Computed values

According to DFT-PBEsol, La on B's site in zinc-blende BP in F-43m (neutral, La relaxed off the site) (remark: from a small supercell, whose images affect the defect strongly) has a lanthanum–phosphorus separation (2 closest P atoms neighbouring La or its initial position) of 2.57 Å, an interatomic distance from La to its 3rd nearest P among the neighbours of La and of its original site of 2.58 Å, a lanthanum–boron separation (2 closest B atoms neighbouring La or its initial position) of 2.69 Å and a d(La–P) for the 4th closest P atom among the neighbours of La and of its initial site of 2.75 Å.